DFT results

C1 Li4 Se1 Tl2 (R3̄m) was studied in DFT-PBE, where its atomic volume equals 19.2 Å^3/atom. Within DFT-PBE, Ge2 N3 Na1 (Cmc2₁) (-2.25% uniaxial strain along [010]) is found to have an atomic volume of 12.5 Å^3/atom. Within DFT-PBEsol, the Pt-Cu-Al compound Pt₂CuAl (P4/mmm) (+2.4% uniaxial strain along [001]) is found to have an atomic volume of 13.7 Å^3/atom. tin zinc oxide (SnZnO₂) (P4mm) was studied in DFT (LDA), where its atomic volume equals 16.1 Å^3/atom. Within rSCAN, yttrium aluminum nitride (YAlN₂) (P4/mmm) is found to have an atomic volume of 12.0 Å^3/atom. Within DFT-PBEsol, Cd1 Ge1 O7 Si1 Sn1 (P1) (-2.4% uniaxial strain along [010]) is found to have an atomic volume of 12.4 Å^3/atom. Within r2SCAN+D3(BJ), Hg2 S6 Te1 Zn5 (R3m) (+1% biaxial strain in the (0001) plane) is found to have an atomic volume of 22.5 Å^3/atom. nickel thallium telluride (Ni₃TlTe₃) (P6₃/m) was studied in SevenNet-l3i5 (machine-learned potential), where its atomic volume equals 23.2 Å^3/atom. the In-Al compound In₃Al (P4/mmm) was studied in PET-OMAD-S (machine-learned potential), where its atomic volume equals 23.4 Å^3/atom. Within PET-OMAD-S (machine-learned potential), Zr2TlC (P63/mmc) (-3% biaxial strain in the (11-20) plane) is found to have an atomic volume of 17.3 Å^3/atom. osmium iron boride (OsFe₃B₄) (Pm) (+1% biaxial strain in the (001) plane) was studied in DFT-PBE, where its atomic volume equals 8.7 Å^3/atom. the Ti-Nb-Al compound TiNbAl₆ (C2/m) (-2.4% biaxial strain in the (100) plane) was studied in DFT-PBEsol, where its atomic volume equals 15.0 Å^3/atom. Within DFT-PBEsol, HfTa2C2Si (P-3m1) is found to have an atomic volume of 13.3 Å^3/atom. Within rigid-ion Morse (force field), MgZn3O4 (P3m1) (-2.4% biaxial strain in the (0001) plane) is found to have an atomic volume of 11.5 Å^3/atom. Within DFT-PBE, hafnium tantalum carbide (HfTa₂C₃) (C2/m) (+3% uniaxial strain along [010]) is found to have an atomic volume of 11.8 Å^3/atom. Within DFT-PBEsol, Ge1 O4 Si1 (Pmn2₁) is found to have an atomic volume of 8.6 Å^3/atom.